Calculated properties

transition-state theory on HSE06-D3(BJ)//r²SCAN+rVV10 gives the etch step (*O)3SiF + HCl(g) → (*O)2SiClF + *OH (HCl breaking the Si-O back bond) on amorphous SiO<sub>2</sub> with an areal fluorine density of 4.1 atoms/nm² (at the silicon atom that originally has one 1.56 Å Si-F bond and 1.61, 1.62 and 1.64 Å Si-O bonds, losing the 1.64 Å bond, 1.45 nm² per cell) (remark: r2SCAN+rVV10 missed its lab check on barriers; one patch of a glass that a learned potential made; one site of one small amorphous model; the surface is metastable, as it has a lower form) a log₁₀ of the barrier-crossing rate (s⁻¹ per free site) from the gas phase at 25 °C and 1 Torr of -19.0, a log₁₀ of the barrier-crossing rate (s⁻¹ per free site) from the gas phase at 250 °C and 1 Torr of -9.9, a log₁₀ of the barrier-crossing rate (s⁻¹ per free site) from the gas phase at 600 °C and 1 Torr of -4.9, a log10 of the rate constant in s⁻¹ for reaction from the adsorbed state at 25 °C of -14.8, a log10 of the rate constant in s⁻¹ for reaction from the adsorbed state at 250 °C of -3.8 and a log10 of the rate constant in s⁻¹ for reaction from the adsorbed state at 600 °C of 2.0.
transition-state theory on rev-vdW-DF2//r²SCAN+rVV10 predicts that the reaction O-H* + GeH4 → O-GeH3* + H2 (first ligand exchange) on hydroxylated Al<sub>2</sub>O<sub>3</sub>(0001) of the α phase, with 15.3 bridging OH groups per nm² (simulation cell of area 1.37 nm²) (remark: r2SCAN+rVV10 missed its lab check on barriers) has a log10 of the barrier-crossing rate in s⁻¹ per vacant site from the gas phase at 100 °C and 1 Torr of -21.5, a log10 of the barrier-crossing rate in s⁻¹ per vacant site from the gas phase at 200 °C and 1 Torr of -16.5, a log10 of the barrier-crossing rate in s⁻¹ per vacant site from the gas phase at 300 °C and 1 Torr of -13.3, a log10 of the barrier-crossing rate in s⁻¹ per vacant site from the gas phase at 400 °C and 1 Torr of -11.0, a log10 of the rate constant (s⁻¹) for reaction from the adsorbed state at 100 °C of -15.0 and a log10 of the rate constant (s⁻¹) for reaction from the adsorbed state at 200 °C of -9.6.
transition-state theory on r²SCAN+rVV10 gives the etch step Cl2(g) → Cl (on a further Ge) + Cl (on a further Si), with the surface's Si-Ge parted (the first reaction of Cl2 near the Ge-Si back bond of (*Ge)(*Si)(*SiH)GeH) on Si0.5Ge0.5(100)-(2×1), with one H on each dimer atom (at a site with one Ge that starts bonded to H at 1.54, Si at 2.40, Si at 2.46 and Ge at 2.44 Å, 1.22 nm² cell) (remark: this method missed its lab check on barriers; another bond may react more easily; one random arrangement of the alloy) a log₁₀ of the barrier-crossing rate (s⁻¹ per free site) from the gas phase at 25 °C and 1 Torr of 0.5, a log₁₀ of the barrier-crossing rate (s⁻¹ per free site) from the gas phase at 250 °C and 1 Torr of 1.3, a log₁₀ of the barrier-crossing rate (s⁻¹ per free site) from the gas phase at 600 °C and 1 Torr of 1.9, a log10 of the rate constant in s⁻¹ for reaction from the adsorbed state at 25 °C of 5.6, a log10 of the rate constant in s⁻¹ for reaction from the adsorbed state at 250 °C of 8.3 and a log10 of the rate constant in s⁻¹ for reaction from the adsorbed state at 600 °C of 9.8.
transition-state theory on ωB97M-V//r²SCAN+rVV10 gives the reaction SiH2Cl2(g) + H* → SiH2Cl* + HCl(g) (exchange with a surface group; the molecule's Si atom gives one of its own H atoms to the leaving group, and takes the surface's) at a surface Sn atom next to Ge on H/Ge(001)-(2×1) (surface supercell of 2.56 nm²) (remark: not checked against measurements) a log10 r (r in s⁻¹ per free site), from the gas phase at 1 Torr and 300 °C of -11.2, a log10 r (r in s⁻¹ per free site), from the gas phase at 1 Torr and 400 °C of -9.1, a log10 r (r in s⁻¹ per free site), from the gas phase at 1 Torr and 500 °C of -7.5, a log10 of the rate constant in s⁻¹ from the adsorbed state at 300 °C of -2.8, a log10 of the rate constant in s⁻¹ from the adsorbed state at 400 °C of -0.4 and a log10 of the rate constant in s⁻¹ from the adsorbed state at 500 °C of 1.4.
transition-state theory on rev-vdW-DF2//r²SCAN+rVV10 predicts that the etch step (*Ge)Ge(OH)3 + HF(g) → *GeH + GeF(OH)3(g) (HF breaking the last Ge-Ge back bond; once the site has reacted with 2 H2O) on Ge(100)(2×1) with two H atoms per dimer (one on each Ge) (in-plane cell area of 1.28 nm²) (remark: r2SCAN+rVV10 missed its lab check on barriers) has a log₁₀ of the barrier-crossing rate (s⁻¹ per free site) from the gas phase at 25 °C and 1 Torr of -17.4, a log₁₀ of the barrier-crossing rate (s⁻¹ per free site) from the gas phase at 250 °C and 1 Torr of -8.9, a log₁₀ of the barrier-crossing rate (s⁻¹ per free site) from the gas phase at 600 °C and 1 Torr of -4.2, a log10 of the rate constant in s⁻¹ for reaction from the adsorbed state at 25 °C of -15.7, a log10 of the rate constant in s⁻¹ for reaction from the adsorbed state at 250 °C of -3.4 and a log10 of the rate constant in s⁻¹ for reaction from the adsorbed state at 600 °C of 3.1.
transition-state theory on r²SCAN+rVV10 gives the etch step CH3F(g) → CH3 (on 3 Ti) + F (on 3 Ti) (CH3F breaking its C-F bond) on TiN(111) with Ti termination, clean (cell area 0.93 nm²) (remark: not checked against measurements; r2SCAN+rVV10's magnetism here may be an artefact) a log10 r (r in s⁻¹ per free site) from the gas phase at 1 Torr, 600 °C of 4.7.
transition-state theory on RPBE//r²SCAN+rVV10 gives the ligand transfer F* + SiBr4 → Br* + SiFBr3, which hands Br to a top Zr atom (originally bonded to 6 F) on β-ZrF<sub>4</sub> (100) surface (cell area 1.54 nm²) (remark: r2SCAN+rVV10 missed its lab check on barriers) a log10 r (r in s⁻¹ per free site) from the gas phase at 1 Torr, 150 °C of -23.6, a log10 r (r in s⁻¹ per free site) from the gas phase at 1 Torr, 250 °C of -19.2 and a log10 r (r in s⁻¹ per free site) from the gas phase at 1 Torr, 350 °C of -16.1.
transition-state theory on rev-vdW-DF2//r²SCAN+rVV10 gives the etch step (*N)Si(OH)3 + H2O(g) → *NH + Si(OH)4(g) (H2O breaking the last Si-N back bond, with a neighbouring group of the surface as the proton's relay; once the site has reacted with 2 H2O) on amorphous Si3N4 with 4.3 NH2 and 4.3 NH per nm² (at the Si that starts bonded to O at 1.63, O at 1.64, O at 1.64 and N at 1.71 Å, whose 1.71 Å bond breaks, 1.16 nm² cell) (remark: r2SCAN+rVV10 missed its lab check on barriers; a lower path may exist; its edge-sharing tetrahedra may be unusually reactive; one patch of a glass that a learned potential made; one site of one small amorphous model; the surface is metastable, as it has a lower form) a log₁₀ of the barrier-crossing rate (s⁻¹ per free site) from the gas phase at 25 °C and 1 Torr of -48.4, a log₁₀ of the barrier-crossing rate (s⁻¹ per free site) from the gas phase at 250 °C and 1 Torr of -26.8, a log₁₀ of the barrier-crossing rate (s⁻¹ per free site) from the gas phase at 600 °C and 1 Torr of -15.0, a log10 of the rate constant in s⁻¹ for reaction from the adsorbed state at 25 °C of -46.6, a log10 of the rate constant in s⁻¹ for reaction from the adsorbed state at 250 °C of -21.2 and a log10 of the rate constant in s⁻¹ for reaction from the adsorbed state at 600 °C of -7.6.
transition-state theory on ωB97M-V//r²SCAN+rVV10 gives the reaction SiH2Cl2(g) + NH2* → NH(SiH2Cl)* + HCl(g) (exchange with a surface group; the two bonds swap partners) at a surface Ga atom on otherwise bare GaN(10-10) (N-H at a neighbouring site, 1.32 nm² periodic surface cell) (remark: not checked against measurements; a barrierless path may exist; a lower path may exist; the products lie above the transition state) a log10 r (r in s⁻¹ per free site), from the gas phase at 1 Torr and 1100 °C of 4.4, a common logarithm of the rate constant in s⁻¹ for going from an intermediate over the barrier at 700 °C of 6.8, a common logarithm of the rate constant in s⁻¹ for going from an intermediate over the barrier at 900 °C of 8.1 and a common logarithm of the rate constant in s⁻¹ for going from an intermediate over the barrier at 1100 °C of 9.0.
transition-state theory on HSE06-D3(BJ)//r²SCAN+rVV10 gives the reaction Zn(CH3)2(g) → ZnCH3* + CH3* (dissociative adsorption; ZnCH3 goes to the As atom and CH3 to the In atom) at two bonded surface atoms (bare In and bare As) on unpassivated clean InAs(110) surface (surface supercell of 1.57 nm²) (remark: r2SCAN+rVV10 missed its lab check on barriers) a log10 r (r in s⁻¹ per free site), from the gas phase at 1 Torr and 550 °C of 4.4, a log10 r (r in s⁻¹ per free site), from the gas phase at 1 Torr and 700 °C of 4.1, a log10 of the rate constant in s⁻¹ from the adsorbed state at 400 °C of 9.2, a log10 of the rate constant in s⁻¹ from the adsorbed state at 550 °C of 9.9 and a log10 of the rate constant in s⁻¹ from the adsorbed state at 700 °C of 10.3.
transition-state theory on HSE06-D3(BJ)//r²SCAN+rVV10 predicts that the reaction H2O(g) → OH* + H* (dissociative adsorption; OH goes to the Ga atom and H to the As atom) at two bonded surface atoms (bare Ga and bare As) on clean GaAs(110) (1.35 nm² cell) (remark: r2SCAN+rVV10 missed its lab check on barriers) has a log10 r (r in s⁻¹ per free site), from the gas phase at 1 Torr and 400 °C of -2.2, a log10 r (r in s⁻¹ per free site), from the gas phase at 1 Torr and 550 °C of -1.3, a log10 r (r in s⁻¹ per free site), from the gas phase at 1 Torr and 700 °C of -0.6, a log10 of the rate constant in s⁻¹ from the adsorbed state at 400 °C of 2.0, a log10 of the rate constant in s⁻¹ from the adsorbed state at 550 °C of 4.0 and a log10 of the rate constant in s⁻¹ from the adsorbed state at 700 °C of 5.4.
transition-state theory on rev-vdW-DF2//r²SCAN+rVV10 predicts that the etch step HF(g) → F (on 1 W) + H (on 1 N) (HF splitting its H-F bond, starting over W and N) on bare tetragonal W2N(001), of the β-Mo2N type (cell area 1.46 nm²) (remark: not checked against measurements; its electronic state is in doubt; the surface is metastable, as it has a lower form) has a log10 r (r in s⁻¹ per free site) from the gas phase at 1 Torr, 600 °C of 4.6, a log10 of the rate constant (s⁻¹) from the adsorbed state at 25 °C of 9.8, a log10 of the rate constant (s⁻¹) from the adsorbed state at 250 °C of 10.9 and a log10 of the rate constant (s⁻¹) from the adsorbed state at 600 °C of 11.5.
transition-state theory on rev-vdW-DF2//r²SCAN+rVV10 predicts that the reaction H2O(g) → OH* + H* (dissociative adsorption) at the two atoms of one dimer (bare Si and bare Si) on otherwise H-covered 3C-SiC(001)-2×1 (surface supercell of 1.52 nm²) (remark: r2SCAN+rVV10 missed its lab check on barriers) has a log10 r (r in s⁻¹ per free site), from the gas phase at 1 Torr and 1350 °C of 4.8, a log10 r (r in s⁻¹ per free site), from the gas phase at 1 Torr and 1600 °C of 4.5, a log10 of the rate constant in s⁻¹ from the adsorbed state at 1100 °C of 12.3, a log10 of the rate constant in s⁻¹ from the adsorbed state at 1350 °C of 12.5 and a log10 of the rate constant in s⁻¹ from the adsorbed state at 1600 °C of 12.6.
transition-state theory on r²SCAN+rVV10 gives the reaction GeH4(g) + H* → GeH3* + H2(g) (exchange with a surface group; the molecule's H atom bonds to the surface group's H atom, and the rest of the molecule stays on the surface) at a surface N adatom on H-covered InN(0001)-2×2 with N adatoms (1.30 nm² cell) (remark: not checked against measurements) a log10 r (r in s⁻¹ per free site), from the gas phase at 1 Torr and 400 °C of -6.8, a log10 r (r in s⁻¹ per free site), from the gas phase at 1 Torr and 550 °C of -5.0, a log10 r (r in s⁻¹ per free site), from the gas phase at 1 Torr and 700 °C of -3.7, a log10 of the rate constant in s⁻¹ from the adsorbed state at 400 °C of -0.4, a log10 of the rate constant in s⁻¹ from the adsorbed state at 550 °C of 1.7 and a log10 of the rate constant in s⁻¹ from the adsorbed state at 700 °C of 3.2.
transition-state theory on ωB97M-V//r²SCAN+rVV10 predicts that the ligand transfer F* + SnCl4 → Cl* + SnFCl3, which hands Cl to a top Hf atom (originally bonded to 6 F) on HfF<sub>4</sub> (100) (cell area 1.52 nm²) (remark: r2SCAN+rVV10 missed its lab check on barriers; a higher saddle may lie on the way; the products lie above the transition state) has a log10 r (r in s⁻¹ per free site) from the gas phase at 1 Torr, 150 °C of 3.1, a log10 r (r in s⁻¹ per free site) from the gas phase at 1 Torr, 250 °C of 2.5, a log10 r (r in s⁻¹ per free site) from the gas phase at 1 Torr, 350 °C of 2.1, a log10 of the rate constant (s⁻¹) from the adsorbed state at 150 °C of 6.6, a log10 of the rate constant (s⁻¹) from the adsorbed state at 250 °C of 7.7 and a log10 of the rate constant (s⁻¹) from the adsorbed state at 350 °C of 8.3.
transition-state theory on r²SCAN+rVV10 gives the etch step (*Si)(*SiH)2SiH + NF2(g) → (*Si)(*SiH)2Si• + NHF2(g) (NF2• taking H) on Si(110), with one H on each top Si atom (1.25 nm² cell) (remark: this method missed its lab check on barriers; semilocal DFT tends to lower or remove radicals' barriers) a log₁₀ of the barrier-crossing rate (s⁻¹ per free site) from the gas phase at 25 °C and 1 Torr of -2.1, a log₁₀ of the barrier-crossing rate (s⁻¹ per free site) from the gas phase at 250 °C and 1 Torr of 0.0, a log₁₀ of the barrier-crossing rate (s⁻¹ per free site) from the gas phase at 600 °C and 1 Torr of 1.2 and a log10 of the rate constant in s⁻¹ for reaction from the adsorbed state at 25 °C of 5.9.
transition-state theory on RPBE//r²SCAN+rVV10 predicts that the reaction Ge2H6(g) → GeH3* + GeH3* (dissociative adsorption; GeH3 goes to the Ge atom and GeH3 to the Ga atom) at the two atoms of one dimer (bare Ge and bare Ga) on otherwise H-terminated Ge(001)-(2×1) (surface supercell of 2.56 nm²) (remark: r2SCAN+rVV10 missed its lab check on barriers) has a log10 r (r in s⁻¹ per free site), from the gas phase at 1 Torr and 300 °C of -6.3, a log10 r (r in s⁻¹ per free site), from the gas phase at 1 Torr and 400 °C of -5.1 and a log10 r (r in s⁻¹ per free site), from the gas phase at 1 Torr and 500 °C of -4.1.
transition-state theory on RPBE//r²SCAN+rVV10 predicts that the reaction In(CH3)3(g) → In(CH3)2* + CH3* (dissociative adsorption; In(CH3)2 goes to the P atom and CH3 to the In atom) at two bonded surface atoms (bare In and bare P) on clean InP(110) (1.47 nm² cell) (remark: r2SCAN+rVV10 missed its lab check on barriers; a barrierless path may exist; a lower path may exist; other bonds change too) has a log10 of the barrier-crossing rate in s⁻¹ per vacant site from the gas phase at 550 °C and 1 Torr of -1.8 and a log10 of the barrier-crossing rate in s⁻¹ per vacant site from the gas phase at 700 °C and 1 Torr of -1.4.
transition-state theory on ωB97M-V//r²SCAN+rVV10 gives the etch step *TiF + HF(g) → *TiF-F + H (on 1 O) (HF splitting its H-F bond) on TiO<sub>2</sub>(110) (rutile, fluorinated, terminal F: 5.2 nm⁻², bridging F: 5.2 nm⁻²) (cell area 1.15 nm²) (remark: not checked against measurements; sensitive to the slab's thickness; the surface is metastable, as it has a lower form) a log10 r (r in s⁻¹ per free site) from the gas phase at 1 Torr, 25 °C of -15.9, a log10 r (r in s⁻¹ per free site) from the gas phase at 1 Torr, 250 °C of -8.1, a log10 r (r in s⁻¹ per free site) from the gas phase at 1 Torr, 600 °C of -4.0, a log10 of the rate constant (s⁻¹) from the adsorbed state at 25 °C of -10.1 and a log10 of the rate constant (s⁻¹) from the adsorbed state at 250 °C of -0.9.
transition-state theory on RPBE//r²SCAN+rVV10 gives the ligand transfer F* + SiHCl(CH3)2 → Cl* + SiHF(CH3)2, which hands Cl to a top Sc atom (originally bonded to 5 F) on fivefold site of ScF<sub>3</sub>(100) (cell area 1.62 nm²) (remark: r2SCAN+rVV10 missed its lab check on barriers; a lower path may exist) a log10 r (r in s⁻¹ per free site) from the gas phase at 1 Torr, 150 °C of -12.0, a log10 r (r in s⁻¹ per free site) from the gas phase at 1 Torr, 250 °C of -9.8 and a log10 r (r in s⁻¹ per free site) from the gas phase at 1 Torr, 350 °C of -8.3.
transition-state theory on HSE06-D3(BJ)//r²SCAN+rVV10 gives the reaction Ga(CH3)3(g) + NH2* → NH(Ga(CH3)2)* + CH4(g) (exchange with a surface group; the two bonds swap partners) at a surface Al atom on otherwise bare AlN(10-10) (N-H at a neighbouring site, 1.23 nm² periodic surface cell) (remark: not checked against measurements; other bonds change too; the reference surface relaxed to a lower form; the surface rearranged as it relaxed) a log10 r (r in s⁻¹ per free site), from the gas phase at 1 Torr and 1350 °C of 4.0 and a log10 r (r in s⁻¹ per free site), from the gas phase at 1 Torr and 1600 °C of 3.5.
transition-state theory on HSE06-D3(BJ)//r²SCAN+rVV10 gives the reaction O-Co(C5H5)* + H2O → O-Co(OH)* + CpH (co-reactant's ligand exchange; following O-H* + CoCp2 → O-Co(C5H5)* + CpH; the grafted Co is bonded to two O of the surface) on hydroxylated monoclinic HfO<sub>2</sub>(-111) with 2.3 terminal and 2.3 bridging OH/nm² (surface supercell of 1.31 nm²) (remark: r2SCAN+rVV10 missed its lab check on barriers; a spin crossing wasn't calculated; the barrier may be largely the molecule's release from another site; the products lie above the transition state) a log10 r (r in s⁻¹ per free site), from the gas phase at 1 Torr and 300 °C of 1.7, a log10 r (r in s⁻¹ per free site), from the gas phase at 1 Torr and 400 °C of 1.7, a log10 of the rate constant in s⁻¹ from the adsorbed state at 100 °C of -3.8, a log10 of the rate constant in s⁻¹ from the adsorbed state at 200 °C of -0.3, a log10 of the rate constant in s⁻¹ from the adsorbed state at 300 °C of 2.0 and a log10 of the rate constant in s⁻¹ from the adsorbed state at 400 °C of 3.6.
transition-state theory on r²SCAN+rVV10 predicts that the reaction O-Zr(OMe)3* + H2O → O-Zr(OH)(OMe)2* + MeOH (co-reactant's ligand exchange; following O-H* + Zr(OMe)4 → O-Zr(OMe)3* + MeOH; the grafted Zr is bonded to two O of the surface) on hydroxylated monoclinic ZrO2(-111), with 4.5 bridging OH per nm² (1.33 nm² cell) (remark: this method missed its lab check on barriers; a higher saddle may lie on the way; the barrier may be largely the molecule's release from another site; the products lie above the transition state) has a log10 of the barrier-crossing rate in s⁻¹ per vacant site from the gas phase at 300 °C and 1 Torr of 4.4, a log10 of the barrier-crossing rate in s⁻¹ per vacant site from the gas phase at 400 °C and 1 Torr of 4.1, a log10 of the rate constant (s⁻¹) for reaction from the adsorbed state at 100 °C of 2.1, a log10 of the rate constant (s⁻¹) for reaction from the adsorbed state at 200 °C of 4.3, a log10 of the rate constant (s⁻¹) for reaction from the adsorbed state at 300 °C of 5.7 and a log10 of the rate constant (s⁻¹) for reaction from the adsorbed state at 400 °C of 6.7.
transition-state theory on RPBE//r²SCAN+rVV10 predicts that the etch step CH3F(g) → CH3 (on 3 Ta) + F (on 3 Ta) (CH3F breaking its C-F bond) on clean Ta(110) (cell area 1.23 nm²) (remark: not checked against measurements) has a log10 r (r in s⁻¹ per free site) from the gas phase at 1 Torr, 25 °C of -8.4, a log10 r (r in s⁻¹ per free site) from the gas phase at 1 Torr, 250 °C of -3.3 and a log10 r (r in s⁻¹ per free site) from the gas phase at 1 Torr, 600 °C of -0.4.